DFT results

At the PET-OMat-S (machine-learned potential) level, PrIrSi [P4/nmm] shows a second-order elastic constant C$_{44}$ of 53.65 GPa, a Hill-averaged Poisson ratio of 0.158, a polycrystalline longitudinal elastic wave velocity v$_{l}$ of 4.017 km/s, a transverse acoustic velocity v$_{T}$ in polycrystalline form of 2.559 km/s and an elastic-constant Debye temperature T$_{D}$ of 303.3 K. According to PET-MAD-S 1.6 (machine-learned potential), In$_{3}$Ga$_{2}$AsSb$_{4}$ [R3m, #160] has a second-order elastic constant C$_{44}$ of 21.43 GPa, a Hill-averaged Poisson ratio of 0.278, a Vickers hardness (empirical model) of 3.668 GPa, a polycrystalline longitudinal elastic wave velocity v$_{l}$ of 3.766 km/s, a transverse acoustic velocity v$_{T}$ in polycrystalline form of 2.090 km/s and an elastic-constant Debye temperature T$_{D}$ of 220.1 K. According to EAM (force field), CoNi$_{3}$Cu$_{2}$ [P3m1, #156] has a second-order elastic constant C$_{44}$ of 61.92 GPa, a Hill-averaged Poisson ratio of 0.293, a polycrystalline longitudinal elastic wave velocity v$_{l}$ of 5.267 km/s, a transverse acoustic velocity v$_{T}$ in polycrystalline form of 2.850 km/s and an elastic-constant Debye temperature T$_{D}$ of 422.7 K. At the PET-OMat-S (machine-learned potential) level, CaAuAl$_{4}$Ge$_{2}$ [R$\bar{3}$m, #166] shows a second-order elastic constant C$_{44}$ of 30.71 GPa, a Hill-averaged Poisson ratio of 0.312, a polycrystalline longitudinal elastic wave velocity v$_{l}$ of 4.711 km/s, a transverse acoustic velocity v$_{T}$ in polycrystalline form of 2.462 km/s and an elastic-constant Debye temperature T$_{D}$ of 298.9 K.